Calculated properties

NiAs-type TiAs in P63/mmc, (11-20) surface, 9.0 Å film; PET-OMat-S (machine-learned potential); surface energy: 1.26 J/m²
TaSiC2 in R3m, no. 160, V_Si (q = 0), supercell size: 28 atoms, reference: pure elements; PBEsol; formation energy: 3.82 eV